Calculated properties

DFT (PBEsol) gives NbZrSb [No. 62] a lowest optical phonon frequency at Γ (imaginary shown as negative) of 59.64 cm-1.
DFT (r2SCAN) gives a (10$\bar{1}$1)-oriented film of Pd$_2$Cr$_2$C (about 7 Å thick, orientation given in the ordered crystal's axes, with titanium in place of the outermost chromium) a workfunction of 3.91 eV.
DFT (r2SCAN) predicts that Al$_4$Ni$_3$Co$_3$Ta$_2$ [No. 139] has a ΔE$_{mix}$ vs. P4/mmm TaCo$_3$Al$_2$ and P4/mmm TaNi$_3$Al$_2$ of 13.68 meV atom⁻¹.
hybrid DFT (HSE06) gives Ni-site Cu (site 3 of 3) in Ni$_4$IrCa$_2$Sb$_3$ [No. 21] (1-in-12 replacement) (remark: doubtful: it includes the strain energy of another functional's geometry) an energy of substitution of 0.09 eV.
DFT (LDA) predicts that CoMn$_3$V$_2$Si$_2$ [No. 160] has a N(E) within ~0.4 eV of E$_F$ of 0.573 states/eV per atom.
CHGNet 0.3.0 (machine-learned potential) gives xenotime HoPO$_4$(110) surface (d$_{slab}$ = 7.3 Å) a surface energy σ of 0.76 J/m2.
DFT (PBEsol) gives Fe6BSi2 [P31m] a N(E) within ~0.4 eV of E$_F$ of 0.711 states/eV per atom, a spin polarization around the Fermi energy of -39.18 % and a maximum local spin moment of 2.145 μ_B.
PET-OMat-S+D3(BJ) (machine-learned potential) predicts that Ge-site Ga (site 1 of 2) in YGe$_2$NbO$_8$ [No. 119] (1-in-8 replacement) has an energy of substitution of 0.70 eV.
DFT (r2SCAN) predicts that PtMn$_3$(311) surface [No. 221] (d$_{slab}$ = 5.4 Å) (remark: doubtful) has a surface energy σ of 1.60 J/m2.
LDA (VWN) gives CuAgY(110) surface [No. 107] (d$_{slab}$ = 12.5 Å) (remark: doubtful: it includes the strain energy of another functional's geometry) a surface energy σ of 1.20 J/m2.
DFT (PBEsol) predicts that Sn$_2$NiBa(11$\bar{2}$0) surface [No. 166] (d$_{slab}$ = 8.7 Å) has a workfunction of 3.44 eV.
DFT (PBEsol) predicts that VNbY$_2$Se$_8$ [No. 82] has a formation energy from the elements of -0.95 eV per atom.